Ti<sub>12</sub>SnPb<sub>3</sub> [No. 44] by HSE06 → density of states N(E) averaged over approximately E<sub>F</sub> ± 0.4 eV 0.760 states/eV per atom
CaMg<sub>6</sub>Cu<sub>6</sub> [No. 12], zinc substitutional on copper (Zn<sub>Cu</sub>) (site 2 of 2), 1 in 12 by optB88-vdW → density of states N(E) averaged over approximately E<sub>F</sub> ± 0.4 eV 0.398 states/eV per atom
NiAg<sub>11</sub>Sn<sub>4</sub> [No. 25] by LDA → density of states N(E) averaged over approximately E<sub>F</sub> ± 0.4 eV 0.337 states/eV per atom
YSc<sub>2</sub>ZrSb<sub>2</sub> [No. 107], neutral vacancy on the antimony sublattice (V<sub>Sb</sub>) (next to 4 Sc, 4 Y and 1 Zr), 30-atom cell by PBEsol → density of states N(E) averaged over approximately E<sub>F</sub> ± 0.4 eV 1.100 states/eV per atom
InCoTiSe<sub>3</sub> [No. 11], neutral indium self-interstitial (In<sub>i</sub>), 36-atom cell by r2SCAN → density of states N(E) averaged over approximately E<sub>F</sub> ± 0.4 eV 0.293 states/eV per atom, spin polarisation near the Fermi level -23.36 %, cell spin magnetic moment 9.153 μB, maximum site-projected spin moment 1.610 μB
TiNb<sub>2</sub>Ge<sub>2</sub> [No. 127], neutral vacancy on the niobium sublattice (V<sub>Nb</sub>), 30-atom cell by PBEsol → density of states N(E) averaged over approximately E<sub>F</sub> ± 0.4 eV 0.500 states/eV per atom
Sr2IrPt [R3m] by vdW-DF2 → density of states N(E) averaged over approximately E<sub>F</sub> ± 0.4 eV 0.816 states/eV per atom
Zn<sub>2</sub>Ga<sub>2</sub>Al<sub>3</sub> [No. 2] by r2SCAN → density of states N(E) averaged over approximately E<sub>F</sub> ± 0.4 eV 0.345 states/eV per atom
TaZr5AsN5 [Cm], close dopant pair by r2SCAN → density of states N(E) averaged over approximately E<sub>F</sub> ± 0.4 eV 0.326 states/eV per atom, pair interaction energy (negative = attractive) -1.270 eV
Sr<sub>2</sub>RhZn [No. 160], neutral vacancy on the zinc sublattice (V<sub>Zn</sub>), 28-atom cell by HSE06 → density of states N(E) averaged over approximately E<sub>F</sub> ± 0.4 eV 0.495 states/eV per atom
BaAg<sub>2</sub>Ge<sub>2</sub> [No. 139], gallium substitutional on germanium (Ga<sub>Ge</sub>), 10% Ga by r2SCAN+SOC → density of states N(E) averaged over approximately E<sub>F</sub> ± 0.4 eV 0.369 states/eV per atom
Pd<sub>8</sub>Zn<sub>2</sub>P [No. 123], neutral vacancy on the phosphorus sublattice (V<sub>P</sub>), 44-atom cell by r2SCAN → density of states N(E) averaged over approximately E<sub>F</sub> ± 0.4 eV 0.705 states/eV per atom
TaMoC<sub>2</sub> [No. 174], neutral vacancy on the molybdenum sublattice (V<sub>Mo</sub>) (3-fold site), 36-atom cell by r2SCAN → density of states N(E) averaged over approximately E<sub>F</sub> ± 0.4 eV 0.302 states/eV per atom
Y5Ni2As [Fmmm], neutral Ni vacancy, 32-atom cell by PBEsol → density of states N(E) averaged over approximately E<sub>F</sub> ± 0.4 eV 0.945 states/eV per atom
TiCu<sub>2</sub>Al [No. 225], chromium substitutional on copper (Cr<sub>Cu</sub>), 1 in 16 by HISS → density of states N(E) averaged over approximately E<sub>F</sub> ± 0.4 eV 0.277 states/eV per atom
Heusler TaCo<sub>2</sub>Al, lithium substitutional on aluminum (Li<sub>Al</sub>), 1 in 8 by r2SCAN → density of states N(E) averaged over approximately E<sub>F</sub> ± 0.4 eV 0.273 states/eV per atom, spin polarisation near the Fermi level 92.95 %, cell spin magnetic moment 14 μB, maximum site-projected spin moment 1.091 μB
AgIn<sub>2</sub>Sn<sub>2</sub> [No. 107] by PBEsol → density of states N(E) averaged over approximately E<sub>F</sub> ± 0.4 eV 0.469 states/eV per atom
PdSe2 [Pa-3], Ga substituting for Pd, 1 in 8 by r2SCAN+SOC → density of states N(E) averaged over approximately E<sub>F</sub> ± 0.4 eV 0.548 states/eV per atom
Pd11In5 [P2/m], neutral Pd vacancy (site 2 of 7), 32-atom cell by HSE06 → density of states N(E) averaged over approximately E<sub>F</sub> ± 0.4 eV 0.227 states/eV per atom
Sr<sub>2</sub>CaAg<sub>2</sub> [No. 127], neutral antisite silver on the calcium sublattice (Ag<sub>Ca</sub>), 30-atom cell by HISS → density of states N(E) averaged over approximately E<sub>F</sub> ± 0.4 eV 0.544 states/eV per atom
Ru<sub>2</sub>Al<sub>3</sub> [No. 139], arsenic substitutional on aluminum (As<sub>Al</sub>) (next to 6 Al and 8 Ru), 3.7% As by PBEsol → density of states N(E) averaged over approximately E<sub>F</sub> ± 0.4 eV 0.299 states/eV per atom
TiMo3C2N2 [P3m1], neutral H interstitial, 32-atom cell by HSE06 → density of states N(E) averaged over approximately E<sub>F</sub> ± 0.4 eV 0.217 states/eV per atom, spin polarisation near the Fermi level -10.55 %, cell spin magnetic moment 2.61 μB, maximum site-projected spin moment 0.416 μB
YIrO<sub>4</sub> [No. 14], sulfur substitutional on oxygen (S<sub>O</sub>) (site 1 of 4), 1 in 32 by MS-PBEl → density of states N(E) averaged over approximately E<sub>F</sub> ± 0.4 eV 0.579 states/eV per atom
Ta<sub>2</sub>NbN<sub>3</sub> [No. 174], tungsten substitutional on niobium (W<sub>Nb</sub>), 1 in 6 by r2SCAN → density of states N(E) averaged over approximately E<sub>F</sub> ± 0.4 eV 0.165 states/eV per atom
YbCuPbSe<sub>3</sub> [No. 63] by HISS → density of states N(E) averaged over approximately E<sub>F</sub> ± 0.4 eV 0.575 states/eV per atom
La<sub>2</sub>SnGe<sub>2</sub> [No. 127], neutral vacancy on the tin sublattice (V<sub>Sn</sub>), 30-atom cell by r2SCAN+D3(BJ)-ATM → density of states N(E) averaged over approximately E<sub>F</sub> ± 0.4 eV 0.422 states/eV per atom
NiAg<sub>2</sub>Al<sub>3</sub> [No. 187], neutral aluminum self-interstitial (Al<sub>i</sub>), 24-atom cell by LDA → density of states N(E) averaged over approximately E<sub>F</sub> ± 0.4 eV 0.337 states/eV per atom
SrRhPF [No. 129] by HSE06 → density of states N(E) averaged over approximately E<sub>F</sub> ± 0.4 eV 0.363 states/eV per atom
Y<sub>4</sub>O [No. 221], hafnium substitutional on yttrium (Hf<sub>Y</sub>) (12-fold site), 1 in 32 by HSE06 → density of states N(E) averaged over approximately E<sub>F</sub> ± 0.4 eV 1.042 states/eV per atom
La2InSi2 [P4/mbm], neutral Si vacancy, 30-atom cell by r2SCAN+SOC → density of states N(E) averaged over approximately E<sub>F</sub> ± 0.4 eV 0.449 states/eV per atom
Fe<sub>3</sub>SnC [No. 221] by LDA → density of states N(E) averaged over approximately E<sub>F</sub> ± 0.4 eV 1.168 states/eV per atom
Mo<sub>9</sub>NiSi<sub>6</sub> [No. 5], neutral vacancy on the molybdenum sublattice (V<sub>Mo</sub>) (15-fold site), 32-atom cell by r2SCAN → density of states N(E) averaged over approximately E<sub>F</sub> ± 0.4 eV 0.597 states/eV per atom